Calculated properties

## ZrFeRhGa [F-43m], neutral missing iron atom (v_Fe), 32-atom host supercell
mBEEF results
DOS within ~0.4 eV of EF: 0.280 states/eV per atom

## Sc3Se2S2 [P-1]
GGA-PBEsol results
DOS within ~0.4 eV of EF: 0.285 states/eV per atom